DFT results

r2SCAN+rVV10 predicts that rearranged F-containing amorphous SiO₂ after adsorption of 4.1 HF/nm² (surface unit cell of 1.45 nm²) (remark: a rebuilt layer, which a real surface needn't reach; one patch of a glass that a learned potential made) has a ⟨q_Bader⟩ before modification, surface O sites taking up 1 added H of -1.68 e, a final-state mean Bader charge of surface oxygen bonded to 1 added H of -1.48 e, a ⟨d(O–Si)⟩ of the intact back bonds before modification for surface O bonded to 1 of the added H atoms of 1.614 angstrom and an avg. O-Si back bond length, modified surface, intact bonds, surface O with 1 added H of 1.614 angstrom.
r2SCAN+rVV10 gives initially bare rutile TiO2(110), after adsorbing 2.6 HCl per nm² (1.15 nm² cell) (remark: sensitive to the slab's thickness) a ⟨q_Bader⟩ before modification, surface O sites taking up 1 added H of -1.04 e, a final-state mean Bader charge of surface oxygen bonded to 1 added H of -1.23 e, a ⟨d(O–Ti)⟩ of the intact back bonds before modification for surface O bonded to 1 of the added H atoms of 1.818 angstrom and an avg. O-Ti back bond length, modified surface, intact bonds, surface O with 1 added H of 2.001 angstrom.
r2SCAN+rVV10 predicts that a rearranged form of fluorinated β-Ga2O3(010), with terminal F and bridging F, after replacing 0.7 O per nm² by 2 F each (surface unit cell of 1.37 nm²) has a ⟨q_Bader⟩ before modification, surface Ga sites taking up 1 added F of 2.06 e, a final-state mean Bader charge of surface gallium bonded to 1 added F of 2.09 e, an average bond length d_avg of unbroken back bonds to F and O (pre-modification, surface Ga that bonds to 1 added F) of 1.936 angstrom and an avg. length of intact Ga–F/Ga–O back bonds, after modification, surface Ga with 1 added F of 1.961 angstrom.
r2SCAN+rVV10 gives a reconstructed, initially clean β-Si₃N₄(0001) slab with 3 Cl substituted for each of 2.7 N atoms per nm² (surface unit cell of 1.50 nm²) (remark: a rebuilt layer, which a real surface needn't reach) a mean q_Bader(Si) before modification, lifted surface Si bonded to 3 added Cl atoms of 3.14 e, an average Bader charge after modification on lifted surface Si bonded to 3 added Cl of 3.06 e, an average length of the intact Si–N back bonds before surface modification (lifted surface Si bonded to 3 added Cl) of 1.881 angstrom and a mean intact Si–N back-bond length after modification for a raised surface Si atom bound to 3 added Cl of 1.746 angstrom.
r2SCAN+rVV10 predicts that fluorinated monoclinic HfO2(001), with 7.6 bridging F per nm², after adsorbing 5.7 HF per nm² (1.05 nm² cell) (remark: a rebuilt layer, which a real surface needn't reach; the starting surface has a lower form) has a ⟨q_Bader⟩ before modification, surface Hf sites taking up 1 added F of 2.74 e, a final-state mean Bader charge of surface hafnium bonded to 1 added F of 2.81 e, an average bond length d_avg of unbroken back bonds to F and O (pre-modification, surface Hf that bonds to 1 added F) of 2.107 angstrom and an avg. length of intact Hf–F/Hf–O back bonds, after modification, surface Hf with 1 added F of 2.145 angstrom.
r2SCAN+rVV10 gives initially unpassivated aluminum (100) surface with chlorine adsorbed to an areal density of 3.1 atoms/nm² (surface unit cell of 1.27 nm²) (remark: a rebuilt layer, which a real surface needn't reach) a ⟨q_Bader⟩ before modification, surface Al sites taking up 1 added Cl of 0.00 e, an avg. Al-Al back bond length, surface before modification, intact bonds, surface Al with 1 added Cl of 2.844 angstrom and an average backbond length to Al after the modification for surface Al bound to 1 of the added Cl (intact backbonds only) of 2.823 angstrom.
r2SCAN+rVV10 gives initially bare C-type (bixbyite) In₂O₃(111) after HF adsorption to a surface coverage of 5.1 per square nanometer (surface unit cell of 1.78 nm²) (remark: a rebuilt layer, which a real surface needn't reach) a ⟨q_Bader⟩ before modification, surface O sites taking up 1 added H of -1.24 e, a final-state mean Bader charge of surface oxygen bonded to 1 added H of -1.26 e, a ⟨d(O–In)⟩ of the intact back bonds before modification for surface O bonded to 1 of the added H atoms of 2.133 angstrom and an avg. O-In back bond length, modified surface, intact bonds, surface O with 1 added H of 2.265 angstrom.
r2SCAN+rVV10 predicts that (0001)-oriented AlN with NH₂ (θ = 0.75) and NH₃ (θ = 0.25) on separate top Al atoms, after Br-for-NH₂ substitution at an areal density of 3.0 × 10¹⁴ cm⁻² (surface unit cell of 1.00 nm²) (remark: a rebuilt layer, which a real surface needn't reach; the polar slab has an unscreened field) has a ⟨q_Bader⟩ before modification, surface Al sites taking up 1 added Br of 2.50 e, a final-state mean Bader charge of surface aluminum bonded to 1 added Br of 2.47 e, a ⟨d(Al–N)⟩ of the intact back bonds before modification for surface Al bonded to 1 of the added Br atoms of 1.884 angstrom and an avg. Al-N back bond length, modified surface, intact bonds, surface Al with 1 added Br of 1.874 angstrom.
r2SCAN+rVV10 predicts that a rearranged form of amorphous Al2O3 with OH, after adsorbing 5.4 HF per nm² (1.11 nm² cell) (remark: a rebuilt layer, which a real surface needn't reach; one patch of a glass that a learned potential made) has a ⟨q_Bader⟩ before modification, surface O sites taking up 1 added H of -1.67 e, a final-state mean Bader charge of surface oxygen bonded to 1 added H of -1.47 e, a ⟨d(O–Al)⟩ of the intact back bonds before modification for surface O bonded to 1 of the added H atoms of 1.833 angstrom and an avg. O-Al back bond length, modified surface, intact bonds, surface O with 1 added H of 1.942 angstrom.
r2SCAN+rVV10 predicts that fluorine-modified amorphous InGaZnO₄ (bare starting surface, 0.9 substitutions/nm², each replacing one O with 2 F) (surface unit cell of 1.16 nm²) (remark: one patch of a glass that a learned potential made) has a ⟨q_Bader⟩ before modification, surface In sites taking up 1 added F of 1.88 e, a final-state mean Bader charge of surface indium bonded to 1 added F of 1.94 e, a ⟨d(In–O)⟩ of the intact back bonds before modification for surface In bonded to 1 of the added F atoms of 2.101 angstrom and an avg. In-O back bond length, modified surface, intact bonds, surface In with 1 added F of 2.093 angstrom.
r2SCAN+rVV10 gives fluorinated monoclinic ZrO₂(001) with 7.5 bridging F/nm², after adsorption of 7.5 HF/nm² (surface unit cell of 1.07 nm²) (remark: a rebuilt layer, which a real surface needn't reach) a ⟨q_Bader⟩ before modification, surface Zr sites taking up 1 added F of 2.72 e, a final-state mean Bader charge of surface zirconium bonded to 1 added F of 2.77 e, an average bond length d_avg of unbroken back bonds to F and O (pre-modification, surface Zr that bonds to 1 added F) of 2.154 angstrom and an avg. length of intact Zr–F/Zr–O back bonds, after modification, surface Zr with 1 added F of 2.182 angstrom.
r2SCAN+rVV10 predicts that bare NiAl(110) following nitrogen adsorption, 1.1 × 10¹⁴ cm⁻² N added (surface unit cell of 0.92 nm²) has a ⟨q_Bader⟩ before modification, surface Al sites taking up 1 added N of 1.68 e, a final-state mean Bader charge of surface aluminum bonded to 1 added N of 1.86 e, a ⟨d(Al–Ni)⟩ of the intact back bonds before modification for surface Al bonded to 1 of the added N atoms of 2.485 angstrom and an avg. Al-Ni back bond length, modified surface, intact bonds, surface Al with 1 added N of 2.548 angstrom.
r2SCAN+rVV10 gives initially unpassivated copper (110) surface with iodine adsorbed to an areal density of 5.6 atoms/nm² (surface unit cell of 0.72 nm²) a ⟨q_Bader⟩ before modification, surface Cu sites taking up 2 added I of 0.00 e, a final-state mean Bader charge of surface copper bonded to 2 added I of 0.14 e, an avg. Cu-Cu back bond length, surface before modification, intact bonds, surface Cu with 2 added I of 2.474 angstrom and an average backbond length to Cu after the modification for surface Cu bound to 2 of the added I (intact backbonds only) of 2.513 angstrom.
r2SCAN+rVV10 gives bare TiN(100) following oxygen adsorption, 22.4 × 10¹⁴ cm⁻² O added (surface unit cell of 0.71 nm²) (remark: a rebuilt layer, which a real surface needn't reach; the slab may be too thin) a mean q_Bader(Ti) before modification, lifted surface Ti bonded to 4 added O atoms of 1.84 e and an average Bader charge after modification on lifted surface Ti bonded to 4 added O of 2.22 e.
r2SCAN+rVV10 predicts that Si0.5Ge0.5(100)-(2×1), with one Cl on each dimer atom, after replacing 4.9 Cl per nm² by F (1.23 nm² cell) (remark: a rebuilt layer, which a real surface needn't reach; one random arrangement of the alloy) has a mean q_Bader(Si) before modification, lifted surface Si bonded to 3 added F atoms of 1.05 e, an average Bader charge after modification on lifted surface Si bonded to 3 added F of 2.68 e, an average length of the intact Si–Ge back bonds before surface modification (lifted surface Si bonded to 3 added F) of 2.461 angstrom and a mean intact Si–Ge back-bond length after modification for a raised surface Si atom bound to 3 added F of 2.354 angstrom.
r2SCAN+rVV10 predicts that 4H-SiC(0001), with one H on each top Si atom, after adsorbing 4.1 HCl per nm² (surface unit cell of 0.98 nm²) (remark: a rebuilt layer, which a real surface needn't reach; on the hexagonally stacked one of this polytype's two terraces) has a ⟨q_Bader⟩ before modification, surface Si sites taking up 1 added Cl of 2.87 e, a final-state mean Bader charge of surface silicon bonded to 1 added Cl of 2.94 e, a ⟨d(Si–C)⟩ of the intact back bonds before modification for surface Si bonded to 1 of the added Cl atoms of 1.879 angstrom and an avg. Si-C back bond length, modified surface, intact bonds, surface Si with 1 added Cl of 1.857 angstrom.
r2SCAN+rVV10 predicts that initially bare Si(111), with adatoms and rest atoms (2×2), after adsorbing 5.2 H per nm² (1.53 nm² cell) (remark: a rebuilt layer, which a real surface needn't reach) has a ⟨q_Bader⟩ before modification, surface Si sites taking up 1 added H of 0.02 e, a final-state mean Bader charge of surface silicon bonded to 1 added H of 0.70 e, an avg. Si-Si back bond length, surface before modification, intact bonds, surface Si with 1 added H of 2.389 angstrom and an average backbond length to Si after the modification for surface Si bound to 1 of the added H (intact backbonds only) of 2.367 angstrom.
r2SCAN+rVV10 predicts that initially bare C-type (bixbyite) Y₂O₃(111) after HCl adsorption to a surface coverage of 9.3 per square nanometer (surface unit cell of 1.94 nm²) (remark: a rebuilt layer, which a real surface needn't reach) has a mean q_Bader(O) before modification, lifted surface O bonded to 2 added H atoms of -1.45 e, an average Bader charge after modification on lifted surface O bonded to 2 added H of -1.22 e, an average length of the intact O–Y back bonds before surface modification (lifted surface O bonded to 2 added H) of 2.165 angstrom and a mean intact O–Y back-bond length after modification for a raised surface O atom bound to 2 added H of 2.309 angstrom.
r2SCAN+rVV10 gives initially bare MgO(100), after adsorbing 11.4 HCl per nm² (1.41 nm² cell) (remark: a rebuilt layer, which a real surface needn't reach) a ⟨q_Bader⟩ before modification, surface Mg sites taking up 1 added Cl of 1.74 e, a final-state mean Bader charge of surface magnesium bonded to 1 added Cl of 1.75 e, a ⟨d(Mg–O)⟩ of the intact back bonds before modification for surface Mg bonded to 1 of the added Cl atoms of 2.095 angstrom and an avg. Mg-O back bond length, modified surface, intact bonds, surface Mg with 1 added Cl of 2.084 angstrom.
r2SCAN+rVV10 gives initially unpassivated nickel (100) surface with hydrogen adsorbed to an areal density of 12.5 atoms/nm² (surface unit cell of 0.96 nm²) a ⟨q_Bader⟩ before modification, surface Ni sites taking up 3 added H of -0.01 e, a final-state mean Bader charge of surface nickel bonded to 3 added H of 0.15 e, an avg. Ni-Ni back bond length, surface before modification, intact bonds, surface Ni with 3 added H of 2.428 angstrom and an average backbond length to Ni after the modification for surface Ni bound to 3 of the added H (intact backbonds only) of 2.454 angstrom.
r2SCAN+rVV10 gives Cl-adsorbed monolayer MoS₂ at a coverage of 8.6 Cl nm⁻² (surface unit cell of 1.40 nm²) (remark: a rebuilt layer, which a real surface needn't reach) a ⟨q_Bader⟩ before modification, surface Mo sites taking up 1 added Cl of 1.33 e, a final-state mean Bader charge of surface molybdenum bonded to 1 added Cl of 1.42 e, a ⟨d(Mo–S)⟩ of the intact back bonds before modification for surface Mo bonded to 1 of the added Cl atoms of 2.403 angstrom and an avg. Mo-S back bond length, modified surface, intact bonds, surface Mo with 1 added Cl of 2.398 angstrom.
r2SCAN+rVV10 gives initially bare wurtzite ZnO(10-10), after adsorbing 3.0 HF per nm² (1.34 nm² cell) a ⟨q_Bader⟩ before modification, surface O sites taking up 1 added H of -1.24 e, a final-state mean Bader charge of surface oxygen bonded to 1 added H of -1.29 e, a ⟨d(O–Zn)⟩ of the intact back bonds before modification for surface O bonded to 1 of the added H atoms of 1.885 angstrom and an avg. O-Zn back bond length, modified surface, intact bonds, surface O with 1 added H of 1.998 angstrom.
r2SCAN+rVV10 gives initially bare Pt(111), after adsorbing 7.5 Cl per nm² (0.80 nm² cell) (remark: r2SCAN+rVV10's magnetism here may be an artefact) a ⟨q_Bader⟩ before modification, surface Pt sites taking up 1 added Cl of -0.05 e, a final-state mean Bader charge of surface platinum bonded to 1 added Cl of 0.14 e, an avg. Pt-Pt back bond length, surface before modification, intact bonds, surface Pt with 1 added Cl of 2.782 angstrom and an average backbond length to Pt after the modification for surface Pt bound to 1 of the added Cl (intact backbonds only) of 2.785 angstrom.
r2SCAN+rVV10 gives hydroxylated rutile SnO2(110), with 4.7 terminal OH and 4.7 bridging OH per nm², after adsorbing 3.1 HF per nm² (surface unit cell of 1.29 nm²) (remark: sensitive to the slab's thickness) a ⟨q_Bader⟩ before modification, surface O sites taking up 1 added H of -1.24 e and a final-state mean Bader charge of surface oxygen bonded to 1 added H of -1.24 e.
r2SCAN+rVV10 gives originally adsorbate-free NiSi(010) (space group setting Pnma, shortest cell edge b) after an uptake of 10.6 H atoms/nm² (surface unit cell of 1.13 nm²) (remark: a rebuilt layer, which a real surface needn't reach; the starting surface has a lower form) a ⟨q_Bader⟩ before modification, surface Ni sites taking up 1 added H of -0.41 e, a final-state mean Bader charge of surface nickel bonded to 1 added H of -0.41 e, a ⟨d(Ni–Si)⟩ of the intact back bonds before modification for surface Ni bonded to 1 of the added H atoms of 2.285 angstrom and an avg. Ni-Si back bond length, modified surface, intact bonds, surface Ni with 1 added H of 2.263 angstrom.
r2SCAN+rVV10 gives initially bare (110)-oriented InP after a surface uptake of 4.1 × 10¹⁴ HCl/cm² (surface unit cell of 1.47 nm²) a ⟨q_Bader⟩ before modification, surface P sites taking up 1 added H of -0.83 e, a final-state mean Bader charge of surface phosphorus bonded to 1 added H of -0.13 e, a ⟨d(P–In)⟩ of the intact back bonds before modification for surface P bonded to 1 of the added H atoms of 2.528 angstrom and an avg. P-In back bond length, modified surface, intact bonds, surface P with 1 added H of 2.547 angstrom.
r2SCAN+rVV10 predicts that initially unpassivated silver (100) surface with bromine adsorbed to an areal density of 12.0 atoms/nm² (surface unit cell of 1.33 nm²) (remark: a rebuilt layer, which a real surface needn't reach) has a ⟨q_Bader⟩ before modification, surface Ag sites taking up 1 added Br of 0.01 e, a final-state mean Bader charge of surface silver bonded to 1 added Br of 0.11 e, an avg. Ag-Ag back bond length, surface before modification, intact bonds, surface Ag with 1 added Br of 2.879 angstrom and an average backbond length to Ag after the modification for surface Ag bound to 1 of the added Br (intact backbonds only) of 2.878 angstrom.